With rev-vdW-DF2, we obtain for ZrSnTe4 [P3m1] (on the lattice of TiSnTe4) a density of states N(E) averaged over approximately EF ± 0.2 eV of 0.456 states/eV per atom.
Calculations on B1 AgBr (started as P21/m) with r2SCAN yield a Voigt-Reuss-Hill Poisson ratio ν_VRH of 0.397, a polycrystalline longitudinal sound velocity of 3.023 km/s, a transverse acoustic velocity vT in polycrystalline form of 1.252 km/s and a Debye temperature ΘD from the average sound velocity of 145.8 K. As measured, it has a Poisson's ratio of 0.399 (rock salt, single crystal, 300 K, Hill average of measured single-crystal constants, ultrasonic pulse), a longitudinal speed of sound of 3.06 km/s (low temperature, LA phonon velocity near zone centre) and a Debye temperature of 140 K (calorimetric).